Calculated properties

crystal  symmetry  system  theory  remark  result
CsRbTeSe  P3m1  neutral Se-on-Te antisite, 36-atom cell, from the pure elements  MS1  doubtful: it includes the strain energy of another functional's geometry  E_form -0.27 eV
GaMnVC  P-3m1, trigonal  neutral interstitial N (N_i), 32 atoms per supercell  WC  doubtful  total spin moment per cell 17.5 μ_B
In3Zn2 (100) surface  P4/mbm, tetragonal  10.8 Å slab  PBEsol  doubtful  density of electronic states g(E) within roughly 0.2 eV on either side of the Fermi level 0.449 states/eV per atom
ordered Cs0.5Rb1.5PdH4  P-4, tetragonal  -  SCAN  -  m_e* 1.00 m_0
GaNiV  P-6m2, hexagonal  Al substitutional on Ga (Al_Ga), substituted fraction x = 1/12  SevenNet-0 (machine-learned potential)  -  substitution energy E_sub -0.25 eV
GaCuBr4  I-4, tetragonal  -  PBEsol  -  elastic tensor component C13 8.81 GPa; elastic tensor component C33 21.45 GPa; elastic tensor component C44 10.93 GPa; ν_VRH 0.191
SnZnSeTe  P63mc  -  r²SCAN  doubtful: it includes the strain energy of another functional's geometry  ΔH_f -0.42 eV per atom
Hf2InN  R3m  (11-20) surface, 4.8 Å film  r²SCAN  -  average nearest-neighbor distance 2.330 Å; film thickness t from the outermost nuclear positions 3.267 Å; smallest interatomic separation 2.053 Å
AgPd5 (010) surface  Cmmm, orthorhombic  11.7 Å slab  r2SCAN+D3(BJ)-ATM+SOC  doubtful: it includes the strain energy of another functional's geometry  surface energy 1.99 J m-2
In6P5As  Pm, monoclinic  neutral missing P atom (V_P) (site 5 of 5), relative to the pure elements, supercell of 24 atoms  LDA  doubtful: it includes the strain energy of another functional's geometry  E_form 2.57 eV
Zr2VCo3  R-3m  neutral V vacancy, 24-atom cell, from the pure elements  r²SCAN  -  E_form 2.37 eV
Nb2TaZr  P4/mmm, tetragonal  neutral antisite Zr on the Ta sublattice (Zr_Ta), 32 atoms per supercell  PBEsol  -  density of electronic states g(E) within roughly 0.4 eV on either side of the Fermi level 1.469 states/eV per atom